First-principles data

With r²SCAN, we obtain for an In atom (with a share of the trapped electrons; neighbours O at 2.16, 2.17, 2.32 and 2.39 Å; nearest metal Ga at 2.64 Å; 2.59 Å from the defect) at an O vacancy holding one H (charge -1; as H on metal; the missing O was bonded to 2 Ga and 1 Zn; nearest metals Ga at 2.0 Å, Ga at 2.2 Å, In at 2.6 Å, Zn at 2.6 Å and Ga at 3.3 Å) in low-density amorphous InGaZnO4 (5.24 g/cm³) (remark: such values missed their lab check, which had only other elements; a learned potential made the glass; it may ionize in a larger cell; metals trap two of the electrons, and in HSE06 such forms are almost never as stable as charge +1) a nuclear quadrupole interaction constant C_Q(¹¹⁵In) of -251 MHz and an EFG asymmetry parameter η of 0.63.